Calculated properties

[r²SCAN+rVV10] freestanding ZrO2 membrane with (100) faces and 3 cation layers, derived from the polar oIII polymorph (Pca2_1), polar axis c, bare (remark: not checked against measurements; the film left that phase as it relaxed, and what it became depends on the search; the k-mesh can miss a band edge): ionisation energy (mean of both faces) = 7.62 eV, electron affinity (mean of both faces) = 3.62 eV, calculated band gap (counting any surface states) = 4.01 eV
[r²SCAN+rVV10] freestanding HfO2 membrane with (110) faces and 8 cation layers, derived from the polar oIII polymorph (Pca2_1), polar axis c, with 3 × (O replaced by NH) on each face per 36 Å² cell (remark: not checked against measurements; sensitive to the arrangement of H; the k-mesh can miss a band edge): ionisation energy (mean of both faces) = 5.31 eV, electron affinity (mean of both faces) = 1.58 eV, calculated band gap (counting any surface states) = 3.74 eV
[HSE06 on r²SCAN+rVV10 geometries] a free-standing (111) film of 2 cation layers cut from monoclinic (P21/c) Hf0.5Zr0.5O2, Hf and Zr in alternate planes, with 4 × (O replaced by 2 F) on each face per 49 Å² cell (remark: not checked against measurements; it may have no barrier to the lower form; only metastable; the k-mesh can miss a band edge): ionisation energy (face with the higher vacuum level) = 11.20 eV, ionisation energy (face with the lower vacuum level) = 11.18 eV, electron affinity (face with the higher vacuum level) = 4.90 eV, electron affinity (face with the lower vacuum level) = 4.88 eV, calculated band gap (counting any surface states) = 6.30 eV